GGA-PBEsol run on Nb3W2Mo (Amm2) finished: polycrystalline longitudinal sound velocity = 5.363 km/s, S-wave velocity of the polycrystalline material = 2.631 km/s, Debye temperature derived from elastic moduli = 346.4 K
vdW-DF-C09 run on BaSrMgB2O6 (Cm) (remark: doubtful) finished: harmonic average of the effective mass of holes over crystal directions = 1.323 mₑ